First-principles data

## vanadium aluminum carbide in P63/mmc, vacancy-assisted Zr migration, on the Al sublattice, in a pair with one Al vacancy
optB86b-vdW on r²SCAN geometries results
remark: the same calculation in r2SCAN missed its lab check; an upper bound
activation energy of diffusion at a fixed vacancy concentration: 0.79 eV

## titanium diboride in P6/mmm, vacancy-assisted Ge migration, on the Ti sublattice, in a pair with one Ti vacancy
optB86b-vdW on r²SCAN geometries results
remark: the same calculation in r2SCAN missed its lab check; may not be converged with the cell's size
activation energy of diffusion at a fixed vacancy concentration: 4.08 eV